Calculated properties

hydroxylated m-ZrO2(-111), bridging OH coverage 4.5 nm⁻², (1,3-cyclohexadiene)(p-cymene)ruthenium adsorbed, lateral cell area: 1.33 nm²
functional: r2SCAN+rVV10
shortest distance from the molecule's H to the surface's Zr: 2.67 Å
net Bader charge of the adsorbed molecule: 0.02 e